Within PET-OMat-S (machine-learned potential), cubic KBaP [F-43m] (remark: without LO-TO splitting) is found to have a highest optical phonon frequency at Γ of 165 1/cm.

Within PET-OMat-S (machine-learned potential), Sr2ZnCd3Al2Si2 [C2] is found to have a cell volume per atom of 23 Å^3/atom.

tetragonal Lu2GeMoO8 [I-4] was studied in DFT (PBEsol) (remark: without LO-TO splitting), where its highest optical phonon frequency at Γ equals 848 1/cm.

triclinic GaAsS3Se [P1] was studied in r2SCAN meta-GGA, where its E_f equals -0.3 eV per atom.

Within r²SCAN+D3(BJ), triclinic AlBrI2 [P-1] is found to have a cell volume per atom of 39 Å^3/atom.

orthorhombic Pb3STeSe [Cmcm] was studied in DFT (PBEsol), where its cell volume per atom equals 29 Å^3/atom.

Within r2SCAN meta-GGA, rhombohedral Mg2PI [R3m] is found to have a directional harmonic mean hole mass ⟨1/mh*⟩⁻¹ of 0.483 mₑ.

hexagonal Y2PtPdP2 [P-6m2] was studied in r2SCAN meta-GGA, where its near-Fermi-level density of states (DOS, window half-width ≈ 0.2 eV) equals 0.359 states/eV per atom.

monoclinic Ga2Al2BiSb3 [C2] was studied in DFT (PBEsol), where its transverse sound velocity vt of the polycrystalline aggregate equals 2.287 km/s and its ΘD (elastic) equals 244.8 K.

Within DFT (PBEsol), rhombohedral SrMgAuGa [R3m] is found to have an incompressibility of 38 GPa.

Experimentally, MgGeO3 (ilmenite, R-3) has a density of 4.97 g/cm³. post-perovskite magnesium metagermanate [Cmcm] was studied in r2SCAN meta-GGA, where its unit-cell parameter a equals 2.810 Å, its cell length b equals 9.335 Å, its cell length c equals 6.931 Å, its D_calc equals 5.294 g/cc and its ⟨dNN⟩ equals 1.930 Å.

Within DFT (PBEsol), In5N2P2As [R3m] is found to have a near-Fermi-level density of states (DOS, window half-width ≈ 0.2 eV) of 0.086 states/eV per atom.

Within DFT-LDA, tetragonal Ti5Ru4Al [P4/mmm] is found to have a near-Fermi-level density of states (DOS, window half-width ≈ 0.2 eV) of 0.515 states/eV per atom.

rhombohedral ordered Sc0.6In0.4N [R-3m] was studied in BEEF-vdW, where its lowest optical phonon frequency at Γ (imaginary shown as negative) equals 80.87 1/cm.

Within DFT (PBEsol), trigonal Ga2B6N5P3 [P3m1] (using the Al2B6N5P3 cell parameters) is found to have a calculated VBM–CBM gap of 0.2 eV.

Within PET-OMAD-S (machine-learned potential), orthorhombic BAl3P3As [Pmm2] is found to have an incompressibility of 92 GPa.